First-principles data

PBE0-D3(BJ)//ωB97X-D3(BJ) gives the gas-phase dissociative ionization e⁻ + Si(SiH3)F2 → SiF2⁺ + SiH3 + 2 e⁻ (remark: not checked against measurements) a thermochemical threshold Eth(0 K) of 11.98 eV.